Iron at the cobalt position (site 1 of 4) in Co$_{4}$Si$_{5}$ (space group P2$_{1}$/m) (site fraction 1/16) was studied in PET-OMat-S (machine-learned potential) (remark: doubtful: it relaxed to a cell whose proportions differ from the given one's by over 8%), where its substitution energy E$_{sub}$ equals 0.45 eV.
Within PBEsol, a (001) slab of trirutile Cr$_{2}$O$_{6}$Te (d$_{slab}$ = 18.3 Å) is found to have a surface energy γ of 0.71 J m-2.
Within PET-OMAD-S (machine-learned potential), a (100) slab of RuSiY (space group P4/nmm) (d$_{slab}$ = 18.7 Å) is found to have a surface energy γ of 1.74 J m-2.
A neutral Ni-on-Br antisite in CsNiC2N2Br (space group I4/mmm) (28-atom cell) was studied in PBEsol (remark: doubtful: the moment doesn't fit the electron count, so bands are partly filled on this k-mesh), where its total spin moment m$_{s}$ of the cell equals 4.111 μB and its largest atomic spin magnetic moment equals 1.375 μB.
Within HSE06, a (100) slab of BaNiP$_{2}$V (space group I-4m2) (d$_{slab}$ = 3.9 Å) is found to have a theoretical electronic band gap of 0.67 eV.
Lutetium at the palladium position in B2 CuPd (space group Pm-3m) (site fraction 1/16) was studied in OFR2, where its substitution energy E$_{sub}$ equals -1.87 eV.
Within PBEsol, lanthanum at the calcium position in Ca$_{2}$H$_{6}$Ru (space group Fm-3m) (site fraction 1/8) is found to have a theoretical largest spacing between adjacent energy levels near the Fermi level of 2.269 eV and a theoretical highest occupied to lowest unoccupied eigenvalue gap of 0.000 eV.
Within rVV10, MoSe$_{6}$VW (space group Cm) is found to have an atomic volume of 21.1 Å3/atom.
Within PBEsol, a neutral nickel monovacancy (5-fold site) in HfNi$_{2}$Si$_{2}$ (space group P4/nmm) (40-atom simulation cell) is found to have a density of states within about 0.4 eV of the Fermi energy of 0.486 states/eV per atom.
Within PBEsol, Ta3V3Nb (space group R-3) is found to have a formation energy of 0.04 eV per atom.
HfSe$_{3}$Te$_{3}$Zr$_{2}$ (space group P3m1) was studied in optB88-vdW, where its density of states within about 0.4 eV of the Fermi energy equals 0.250 states/eV per atom.
Within HISS, a (010) slab of CdSe$_{3}$Zn$_{2}$ (space group Cc) (d$_{slab}$ = 6.1 Å) is found to have a valence band maximum below the vacuum level of 6.45 eV.
A neutral titanium monovacancy (site 2 of 2) in As$_{4}$Ni$_{4}$Ti$_{3}$ (space group I-42m) (33-atom simulation cell) was studied in HSE06 (remark: doubtful: a missing or small moment may come from starting with too little spin, or none), where its theoretical largest spacing between adjacent energy levels near the Fermi level equals 0.267 eV and its theoretical highest occupied to lowest unoccupied eigenvalue gap equals 0.000 eV.
Within vdW-DF3-opt2, As$_{4}$BeGe$_{2}$Zn (space group I-42m) is found to have a theoretical highest occupied to lowest unoccupied eigenvalue gap of 0.000 eV.
A (100) slab of Ge$_{2}$LaPtRh (space group P4/nmm) (d$_{slab}$ = 8.5 Å) was studied in HSE06 (remark: doubtful: it includes the strain energy of another functional's geometry), where its surface energy γ equals 1.35 J m-2.
The (10-10) surface of Ti4Ru (space group R-3m) (8.9 Å film) was studied in r2SCAN, where its surface energy γ equals 2.42 J m-2.
Hafnium at the bismuth position in a sheet of Bi$_{2}$F$_{8}$Ni (site fraction 1/6) was studied in PBEsol (remark: not the ground state), where its electron affinity equals 4.98 eV.
MgPt$_{6}$Sc (space group P4/mmm) was studied in HSEsol, where its density of states within about 0.4 eV of the Fermi energy equals 0.554 states/eV per atom.
Within HSE06, GeSe$_{2}$Te$_{3}$Y$_{6}$ (space group C2/m) is found to have an atomic volume of 26.7 Å3/atom.
A (100) slab of S$_{3}$SnSr$_{2}$ (space group C2/c) (d$_{slab}$ = 12.6 Å) was studied in HSE06, where its theoretical electronic band gap equals 1.77 eV.
Within HSE06, sulfur at the fluorine position in AlCs$_{2}$F$_{6}$Na (space group Fm-3m) (site fraction 1/24) is found to have a theoretical largest spacing between adjacent energy levels near the Fermi level of 4.202 eV, a theoretical highest occupied to lowest unoccupied eigenvalue gap of 1.526 eV, a total spin moment m$_{s}$ of the cell of 1 μB and a largest atomic spin magnetic moment of 0.526 μB.
A neutral titanium monovacancy (3-fold site) in As$_{2}$S$_{2}$Ti$_{7}$ (space group Imm2) (33-atom simulation cell) was studied in r²SCAN+SOC, where its density of states within about 0.4 eV of the Fermi energy equals 0.709 states/eV per atom.
Within r2SCAN, a (010) slab of AuMgSr (space group Pnma) (d$_{slab}$ = 8.9 Å) is found to have a vacuum work function of 3.00 eV.
Br substituting for S in a sheet of YZnPS (1 in 8) was studied in HLE17 (remark: doubtful), where its vacuum work function equals 5.64 eV.